DFT results

InGaZnO₄ (space group P2/m, no. 10), gallium-site gold, Ga and Zn ordered in rows, charge -1, spin 1/2, about Cs symmetry | DD-PBE0 on HSE06 geometries | total net spin on gold atoms 0.54 electrons | total net spin on gallium atoms 0.00 electrons | total net spin on indium atoms 0.00 electrons | total net spin on oxygen atoms 0.46 electrons | total net spin on zinc atoms 0.00 electrons
GaN, gallium-site gold, charge +1, spin 3/2, about C3v symmetry | r2SCAN on HSE06 geometries | total net spin on gold atoms 0.79 electrons | total net spin on gallium atoms 0.02 electrons | total net spin on nitrogen atoms 2.19 electrons